DFT results

Formula & Space group & Case & Functional & Remark & Result \\
\hline
Mn2CoO6 & C2/m, #12 & isolated sheet, 2 layers & DFT-r2SCAN & not the ground state & magnetic moment per atom 0.8 Bohr magnetons per atom \\
PtSbSe & Pmn2_1, #31 & - & DFT-r2SCAN & - & a-axis length 4.077 angstrom; unit cell dimension b 5.236 angstrom; lattice parameter c 6.358 angstrom; density 9.684 g/cm^3; average nearest-neighbor distance 2.620 angstrom; minimum interatomic distance 2.614 angstrom \\
ordered InP0.875As0.125 & Amm2, #38 & neutral As on the In site (site 1 of 6), 32-atom cell, from the pure elements & DFT-HSE06 & doubtful: it includes the strain energy of another functional's geometry & E_form 2.4 eV \\
(100)-oriented V3Si2 surface & P4/mbm, #127 & 9.5 Å film & DFT (LDA) & - & WF 4.4 eV \\
Pt2AgGa2 & P4/mbm, #127 & - & DFT-PBEsol & - & incompressibility 175 GPa \\
SrZn4Ge3 & P4/mmm, #123 & - & DFT-HSE06 & - & DOS within ~0.4 eV of EF 0.171 states/eV per atom; shear modulus (VRH average) 33.91 GPa; modulus of elasticity (Hill average) 86.27 GPa; elastic constant C11 95.33 GPa; elastic constant C12 45.55 GPa; elastic constant C13 46.24 GPa \\
monoclinic Y2O3 & - & Cd replacing Y (site 1 of 3), 1 in 18 & DFT-r2SCAN & - & a-axis length 13.94 angstrom; unit cell dimension b 3.492 angstrom; lattice parameter c 8.616 angstrom; ΔV/V (per-atom volumes) 0.041 % \\
RuPtNi2Al4 & P4/mmm & - & DFT-r2SCAN & - & a-axis length 4.165 angstrom; lattice parameter c 5.861 angstrom \\
(10-11)-oriented Sr6Pt2Au surface & P-31m, #162 & 9.5 Å film & r2SCAN+rVV10 & - & WF 2.7 eV \\
(010)-oriented LiVTiSe4 surface & Cm, #8 & 8.7 Å film & DFT-PBEsol & - & surface energy σ 0.6 J/m2 \\
(100)-oriented ordered Mg0.4Cd0.6Se0.4Te0.6 surface & I-4m2, #119 & 8.9 Å film & DFT-HSE06 & - & ionization energy 6.1 eV \\
(110)-oriented TiNbMo2 surface & Fm-3m, #225 & 4.5 Å film & PET-MAD-S 1.6 (machine-learned potential) & - & surface energy σ 2.5 J/m2 \\
ordered In0.8Ga0.2P & I-4m2, #119 & - & SevenNet-0 (machine-learned potential) & - & enthalpy of formation -0.2 eV atom⁻¹ \\
SiC & P3m1 & Ir substituting for Si (site 5 of 5), 1 in 20 & LAK & doubtful: the moment doesn't fit the electron count, so bands are partly filled on this k-mesh & net spin magnetisation per cell 0.877 Bohr magnetons; max. atomic spin moment ms 0.416 Bohr magnetons \\
LiBaBiI6 & P312, #149 & - & DFT-PBEsol & - & enthalpy of formation -1.2 eV atom⁻¹ \\
(100)-oriented SrCo2Ga2 surface & P4/nmm, #129 & 4.2 Å film & PBEsol+SOC & - & WF 2.8 eV \\
CaIrInGa2Al & Pmma, #51 & Sr replacing Ca, 1 in 4 & DFT-r2SCAN & - & ΔE_sub 0.2 eV \\
TlHgCl3 & Pnma, #62 & - & DFT-r2SCAN & doubtful: it includes the strain energy of another functional's geometry & enthalpy of formation -0.9 eV atom⁻¹ \\
Mg4ScZn5 & P4/mmm, #123 & - & MS-PBEl & doubtful & DOS within ~0.2 eV of EF 0.386 states/eV per atom \\
(10-10)-oriented Sc6RuGe2 surface & P-62m, #189 & 6.2 Å film & N12 & - & DOS within ~0.2 eV of EF 0.967 states/eV per atom \\
Au4Cu & C2/m & neutral Au-on-Cu antisite, 30-atom cell, Au-rich & DFT (LDA) & doubtful: it includes the strain energy of another functional's geometry & E_form 0.0 eV \\
Ca2MoO5 & C2, #5 & - & DFT-r2SCAN & - & enthalpy of formation -2.8 eV atom⁻¹ \\
TiTaSi & P31m, #157 & Ge replacing Si (6-fold site), 1 in 9 & DFT (LDA) & doubtful: it includes the strain energy of another functional's geometry & ΔE_sub 0.4 eV \\
Sc3GeN & Cmcm, #63 & Bi replacing Sc (14-fold site), 1 in 18 & DFT-r2SCAN & - & DOS within ~0.4 eV of EF 0.606 states/eV per atom \\
CaZrFe4Si4 & P4/mmm, #123 & - & DFT-HSE06 & - & DOS within ~0.4 eV of EF 0.285 states/eV per atom; degree of spin polarisation around EF -30.21 %; max. atomic spin moment ms 1.295 Bohr magnetons \\
Sc3Ni2Ga & P4/mmm, #123 & - & DFT-PBEsol & - & enthalpy of formation -0.6 eV atom⁻¹ \\
ordered In0.5Ga0.5As & Pmm2, #25 & Cd replacing In (site 1 of 2), 1 in 6 & DFT-r2SCAN & - & ΔE_sub 0.9 eV \\
ordered GaP0.5As0.5 & Pmc2_1, #26 & neutral vacant As site (site 1 of 2), 32-atom cell & DFT (LDA) & - & calculated HOMO-LUMO energy gap ΔEHL 0.000 eV \\
Fe2SnBiO6 & R3, #146 & - & DFT-r2SCAN & not the ground state & a-axis length 5.452 angstrom; lattice parameter c 14.25 angstrom \\
(100)-oriented MoP2 surface & Cmc2_1, #36 & 7.8 Å film & DFT-PBEsol & - & DOS within ~0.2 eV of EF 0.752 states/eV per atom \\
V6WGe & Pm-3, #200 & Mo replacing W, 1 in 4 & DFT-r2SCAN & - & DOS within ~0.4 eV of EF 0.861 states/eV per atom \\
NbW3Se5Te3 & P3m1, #156 & N replacing Se (site 3 of 5), 1 in 15 & DFT-r2SCAN & doubtful: it includes the strain energy of another functional's geometry & ΔE_sub 1.4 eV \\